First-principles data

Compound	Symmetry	Functional	Result
SrNiCuAl5	Imm2	r2SCAN meta-GGA	V/N 17.6 Å3/atom
Tl$_2$ZnSnSe$_4$	I-42m, #121	r2SCAN+rVV10	valence-band hole effective mass within the ab plane 0.38 m0; hole eff. mass (c direction) 3.0 m0
Sr$_4$Sn$_3$O$_{10}$	I4/mmm, #139	HSE06 hybrid DFT	calculated minimum direct energy gap 4.10 eV; calculated band gap with SOC 3.62 eV; calculated smallest direct gap including spin–orbit coupling (SOC) 4.09 eV
Li$_5$NpO$_6$	C2/m, #12	r2SCAN meta-GGA	average Bader charge of Li 0.90 e; average Bader charge of Np 2.84 e; average Bader charge of O -1.22 e
Nb$_{12}$RhAu$_3$	Pmmm, #47	r2SCAN meta-GGA	density ρ 10.7 g cm⁻³
Ba$_3$CeAl$_2$O$_8$	P-3m1, #164	r2SCAN meta-GGA	splitting of the top two valence bands 0.00 eV
Sc5Al2As	I4/mcm	r2SCAN meta-GGA	density of states at the Fermi energy 0.61 per eV per atom
Mn$_2$Pd$_5$Au$_5$	C2/m, #12	r2SCAN meta-GGA	bulk modulus B$_0$ 159 GPa